Simulation summary

MS1 predicts that NiSe6I2 (P-1) has a me* of 0.73 m_0.